r²SCAN gives tetragonal Nb$_{5}$MnRu$_{10}$B$_{4}$ (P4/m) a formation energy of -0.50 eV/atom.
r²SCAN predicts that orthorhombic Sr$_{3}$In$_{2}$Ga$_{9}$ (Immm) has a hyperbolic bandwidth of 0.00 eV and an average interband contribution to Im(ε) in the 800–2500 nm range of 41.
r²SCAN+rVV10 predicts that Cs2SnBr5F (I4mm) has an electron DOS mass m$_{de}$ of 0.43 mₑ, a conduction-band effective DOS at 300 K of 7.1e+18 cm⁻³, an energy offset of the second conduction band from the first of 3.32 eV, a hole mass of 1.4 mₑ, a valence-band density-of-states effective mass of 2.8 mₑ and a valence-band effective DOS at 300 K of 1.2e+20 cm⁻³.
r²SCAN+U predicts that tetragonal RaCuSi$_{2}$O$_{6}$ (I4/mmm) has an average volume per atom of 14.4 Å^3/atom.
r²SCAN gives orthorhombic Na$_{2}$YCdF$_{8}$ (Pmmm) a spontaneous magnetization of 0.075 T and a P(E$_{F}$) of -99 %.
r²SCAN gives rhombohedral RbSmO$_{2}$ (R-3m) an elastic constant C$_{11}$ of 183 GPa, an elastic constant C$_{12}$ of 53.8 GPa, an elastic constant C$_{13}$ of 35.5 GPa, an elastic constant C$_{33}$ of 135 GPa, an elastic constant C$_{44}$ of 30.7 GPa and an elastic constant C$_{14}$ of 5.2 GPa.
r²SCAN+rVV10 predicts that monoclinic K$_{2}$Ce$_{2}$InS$_{6}$ (C2/m) has an average volume per atom of 28.2 Å^3/atom.
r²SCAN predicts that Mg3ZnAl3Ge2 (P-62m) has an ε$_{2}$ at 3 eV excluding the intraband (Drude) term of 23 and an ε$_{2}$ at 5 eV excluding the intraband (Drude) term of 4.7.
r²SCAN predicts that tetragonal FePt$_{4}$Ag (P4/mmm) has an ε$_{2}$ at 0.5 eV excluding the intraband (Drude) term of 54, an ε$_{2}$ at 0.75 eV excluding the intraband (Drude) term of 41, an ε$_{2}$ at 1 eV excluding the intraband (Drude) term of 39, an ε$_{2}$ at 1.25 eV excluding the intraband (Drude) term of 36, an ε$_{2}$ at 1.5 eV excluding the intraband (Drude) term of 33 and an ε$_{2}$ at 2 eV excluding the intraband (Drude) term of 23.
r²SCAN predicts that tetragonal Ta$_{2}$Nb$_{2}$Mn (I4/mmm) has a Ta 5d partial density of states at the Fermi level per eV per Ta atom of 0.47, a Nb 4d partial density of states at the Fermi level per eV per Nb atom of 0.82 and a Mn 3d partial density of states at the Fermi level per eV per Mn atom of 0.55.
r²SCAN predicts that orthorhombic YCo$_{5}$P$_{2}$ (Immm) has an elastic constant C$_{11}$ of 252 GPa, an elastic constant C$_{12}$ of 93.8 GPa, an elastic constant C$_{13}$ of 114 GPa, an elastic constant C$_{22}$ of 393 GPa, an elastic constant C$_{23}$ of 90.1 GPa and an elastic constant C$_{33}$ of 328 GPa.
r²SCAN predicts that tetragonal Hf$_{5}$MoFe$_{4}$ (P4/mmm) has a closest Hf–Fe contact distance of 2.73 Å and a closest Hf–Mo contact distance of 2.84 Å.
r²SCAN gives alpha-SrCN$_{2}$ (Pnma) a C 2p PDOS per atom integrated over occupied states of 2.0, a mean energy of the filled carbon 2p states measured from the valence band edge of -4.48 eV, a N 2p PDOS per atom integrated over occupied states of 4.1 and a mean energy of the filled nitrogen 2p states measured from the valence band edge of -2.71 eV.
r²SCAN predicts that tetragonal Ni$_{5}$Ir$_{4}$Si$_{4}$ (I4/m) has a hyperbolic bandwidth of 0.00 eV and an average interband contribution to Im(ε) in the 800–2500 nm range of 42.
r²SCAN+rVV10 gives monoclinic RbCuPuCl$_{5}$ (C2/c) an electron band mass of 15.00 mₑ.
r²SCAN shifted to the HSE06 gap predicts that monoclinic LiSr$_{2}$RuN$_{4}$ (P2$_{1}$/m) has a computed energy difference ΔE (absorption onset minus band gap) of 0.00 eV, a photon energy at which the direct absorption coefficient reaches 10 μm⁻¹ of 0.91 eV, an α at 589 nm (direct transitions only) of 0.13 per μm and a theoretical maximum power conversion efficiency of a 0.5 μm thick solar cell from direct absorption of 27.5 %.